WNiB2 (Pnma) by r2SCAN -> shear modulus 169 GPa, Young's modulus 432 GPa, Poisson ratio 0.28, density 12.1 g/cm³, hydrostatic bulk modulus 326 GPa, universal anisotropy index 0.34